DFT results

HCHO(ads) → HCO(ads) + H(ads) on Ir(111) at a F precoverage of 13.6 nm⁻², simulation cell of 1.03 nm² in the surface plane / RPBE//rev-vdW-DF2 (remark: not checked against measurements) / ΔE of reaction with adsorbates at infinite separation: -0.08 eV
the gas-phase oxidative addition Ru(C6H6) + NH3 → RuH(C6H6)(NH2) / PBE0-D3(BJ)//ωB97X-D3(BJ) (ωB97X-V for some structures) (remark: the same calculation in ωB97M-V missed its lab check on activation energies) / ΔH‡(298 K) relative to separated reactants on the triplet surface: 5.4 kJ/mol
an isolated pair of neutral K and La atoms, lowest electronic state found, the interaction energy over the bare nuclei's repulsion / scalar-relativistic r²SCAN (remark: not checked against measurements) / interatomic screening function at 0.25 Å separation: 0.175 / interatomic screening function at 0.3 Å separation: 0.135 / interatomic screening function at 0.35 Å separation: 0.106 / interatomic screening function at 0.4 Å separation: 0.0854 / interatomic screening function at 0.45 Å separation: 0.0701 / interatomic screening function at 0.5 Å separation: 0.0580
N on O's site in amorphous In-Ga-Zn oxide (In:Ga:Zn = 3:2:1), at an O site originally bonded to Ga at 1.91 Å, In at 2.17 Å, In at 2.21 Å, Zn at 2.24 Å, Fermi level at the conduction band minimum, against ½N2 and ½O2 / DD-PBE0 (remark: a learned potential made the glass; not checked against measurements, and a related check on crystals missed; a single hole may be bound too weakly; one site in one model) / defect formation energy, q = 0: 4.71 eV
gas-phase reaction [ZnEtCl]2 → 2 ZnEtCl / CCSD(T)//PBE0-D3(BJ) (remark: not checked against measurements) / enthalpy of dissociation at 298 K: 71.0 kJ/mol
gas-phase dissociative ionization e⁻ + SiH2(NMe3) → SiH2⁺ + NMe3 + 2 e⁻ / CCSD(T)//ωB97X-D3(BJ) (remark: not checked against measurements) / 0 K thermochemical threshold energy: 10.52 eV
gas-phase reaction SnCl3(OMe) → SnCl3 + OMe / a collision-limit estimate on ωB97M-V//PBE0-D3(BJ) (remark: not checked against measurements) / log₁₀ of the upper-bound high-pressure-limit rate coefficient in s⁻¹ at 200 °C: -13.9 / log₁₀ of the upper-bound high-pressure-limit rate coefficient in s⁻¹ at 300 °C: -8.2 / log₁₀ of the upper-bound high-pressure-limit rate coefficient in s⁻¹ at 400 °C: -4.2
clean TiN(100) versus NH$_2$/NH-terminated amorphous Si$_3$N$_4$ (4.3 and 4.3 nm⁻², respectively), initial uptake of tricarbonyl(trimethylenemethane)ruthenium after the inhibitor acetylacetone (enol) (100 Pa; a layer with a one-molecule gap in each cell wherever it stays), precursor pressure at the surface 10 Pa / transition-state theory on rev-vdW-DF2//r²SCAN+rVV10 (no better than guessing on published processes) (remark: this method missed its lab check on sticking probabilities; first steps on ideal surfaces, not a film's selectivity; one patch of a glass that a learned potential made; the limits are for a further step that takes 1 s or no time; the slab has a lower form; this approach missed its lab check on selectivity; uptake on TiN(100) may be too low) / lower bound on log₁₀(r_TiN(100)/r_Si$_3$N$_4$) at 150 °C: -24.9 / lower bound on log₁₀(r_TiN(100)/r_Si$_3$N$_4$) at 250 °C: -20.6 / lower bound on log₁₀(r_TiN(100)/r_Si$_3$N$_4$) at 350 °C: -17.6 / upper-bound log10 uptake-rate ratio TiN(100)/Si$_3$N$_4$ at 150 °C: -19.8 / upper-bound log10 uptake-rate ratio TiN(100)/Si$_3$N$_4$ at 250 °C: -15.1 / upper-bound log10 uptake-rate ratio TiN(100)/Si$_3$N$_4$ at 350 °C: -13.0
interstitial F in amorphous In-Zn oxide (In:Zn = 5:1), at a site where it rests at charge -1 as a fluoride ion, with F bonded to In at 2.29 Å, Zn at 2.30 Å, In at 2.35 Å, In at 2.65 Å, Fermi level at the conduction band minimum, against ½F2 / HISS (remark: a learned potential made the glass; not checked against measurements; one site in one model) / defect formation energy, q = -1: -3.72 eV
neutral Be atom interacting with a neutral Mn atom in vacuum, collision treated classically, repulsive wall only, lowest state found, as a function of relative translational energy / scalar-relativistic LDA (remark: not checked against measurements) / momentum-transport cross section for collisions at 100 eV: 1.64 Å² / momentum-transport cross section for collisions at 300 eV: 0.879 Å² / momentum-transport cross section for collisions at 1000 eV: 0.364 Å² / momentum-transport cross section for collisions at 3000 eV: 0.143 Å²
Al(N(CH$_3$)$_2$)(CH$_3$)(ad) dissociation to Al(N(CH$_3$)$_2$)(ad) + CH$_3$(ad) over Al$_3$Ti(110) with Al termination / harmonic transition-state theory on rev-vdW-DF2 (remark: this method missed its lab check on barriers) / 200 °C forward rate constant, log10(k/s⁻¹): 0.5 / 300 °C forward rate constant, log10(k/s⁻¹): 2.7 / 400 °C forward rate constant, log10(k/s⁻¹): 4.2 / log10(k$_{rev}$/s⁻¹) at 300 °C, per site at unit coverages: 10.5
PdAl intermetallic in P2$_1$3, Pd-Al divacancy / r2SCAN (remark: this method missed its lab check on diffusion in compounds) / migration barrier: 0.79 eV / activation enthalpy of diffusion, ΔH$_f$ + ΔH$_m$, at stoichiometry and 300 °C: 4.01 eV